Computed values

We ran PBEsol on CsCaSb [P4/nmm] and found that its E$_{form}$ is -0.8 eV atom⁻¹. We ran r²SCAN on delta′-NbN (at 10 GPa) (remark: without LO-TO splitting) and found that its highest optical phonon frequency at Γ is 694 cm-1. When K$_{2}$AuBr$_{2}$Cl$_{2}$ [Cmmm] (-1.5% biaxial strain in the (001) plane, other dimensions held) is calculated with r²SCAN (remark: without LO-TO splitting), the highest optical phonon frequency at Γ is 268 cm-1. We ran LDA on Ag2PdSn [P4/mmm] (remark: doubtful: the cell and its end members may not have kept one structure) and found that its ΔE$_{mix}$ vs. Pm$\bar{3}$m Pd$_{3}$Sn and Pm$\bar{3}$m Ag$_{3}$Sn is -3.481 meV atom⁻¹.